Computed values

phosphorene monolayer/1T-TaSe2
functional: r²SCAN+rVV10 with HSE06 band edges
remark: this method failed a lab check: a barrier's change between two contacts, against spectra
φBn: 1.189 eV
φBp: 0.328 eV

Hf3CoGa3Ge2 in P-62m, No. 189
functional: r²SCAN+SOC
orbital magnetic moment of hafnium with spins along c: -0.060 μB
orbital contribution to the Hf magnetic moment with spins oriented along the a axis: -0.021 μB

LiBa3IrO6 in C2/c, No. 15
functional: r2SCAN
zz component of the Ir electric-field-gradient tensor in its principal axis system: 19.7 ×10²¹ V/m²
EFG asymmetry (Ir): 0.19

Sr2IrCuIn4 in Amm2, No. 38
functional: r2SCAN
zz component of the Ir electric-field-gradient tensor in its principal axis system: 13.4 ×10²¹ V/m²
EFG asymmetry (Ir): 0.26
size of the Ir NMR quadrupolar coupling CQ: 264 MHz
highest pure quadrupole resonance frequency of iridium: 134 MHz

LiLa2OsO6 in P21/c
functional: r2SCAN
zz component of the Os electric-field-gradient tensor in its principal axis system: -1.67 ×10²¹ V/m²
EFG asymmetry (Os): 0.50
size of the Os NMR quadrupolar coupling CQ: 34.7 MHz
highest pure quadrupole resonance frequency of osmium: 18.1 MHz

BaIr2In2 in I4/mmm, No. 139, 193Ir Mössbauer spectrum
functional: r2SCAN
quadrupolar splitting for Ir: 0.84 mm/s
zz component of the Ir electric-field-gradient tensor in its principal axis system: 5.48 ×10²¹ V/m²
EFG asymmetry (Ir): 0.00

CaBi6V4O20 in P-1, No. 2, Mo dopant on a vanadium site (Mo_V), most favourable growth environment for this defect, position 2i, (x, y, z) = (0.06, 0.27, 0.76)
functional: r²SCAN with HSE06 band edges
formation energy at the VBM for charge state +1: -2.25 eV
formation energy at the VBM for charge state -1: 4.68 eV

HgCdZnF6 in P-31c, No. 163
functional: r2SCAN
zz component of the Hg electric-field-gradient tensor in its principal axis system: 12.7 ×10²¹ V/m²
EFG asymmetry (Hg): 0.00
size of the Hg NMR quadrupolar coupling CQ: 119 MHz
highest pure quadrupole resonance frequency of mercury: 59.3 MHz

Sr2Cu2ZnO2S2 in I4/mmm
functional: r²SCAN+SOC
intrinsic carrier conc. (T = 600 K): 1.4e+14 cm⁻³

Sr4SnP in P4/mmm, No. 123
functional: r2SCAN
enthalpy of formation: -0.85 eV/atom

Hf2Co3Ru in R-3m, No. 166
functional: r2SCAN
stiffness coefficient c14: 27.0 GPa

V2RhIr3 in Cmmm, No. 65
functional: r²SCAN+SOC
orbital magnetic moment of rhodium with spins along c: 0.014 μB